Computed values

At the PBEsol level, NaMg2AlSe2S2 (space group Fmm2) shows a transverse wave speed cT in a polycrystalline solid of 2.127 km s⁻¹ and a Debye temperature from elastic constants of 246.8 K.

At the PET-OMat-S (machine-learned potential) level, Ti2Zr4BSb2 (space group Amm2, No. 38) shows a transverse wave speed cT in a polycrystalline solid of 3.197 km s⁻¹ and a Debye temperature from elastic constants of 393.0 K.

According to PET-OMAD-S (machine-learned potential), ordered Sr3As1.5P0.5 (space group Cm, No. 8) has a transverse wave speed cT in a polycrystalline solid of 1.956 km s⁻¹ and a Debye temperature from elastic constants of 206.8 K.

According to MACE-MPA-0 (machine-learned potential), Fe10CrV3 (space group Amm2, No. 38) has a transverse wave speed cT in a polycrystalline solid of 3.424 km s⁻¹ and a Debye temperature from elastic constants of 495.4 K.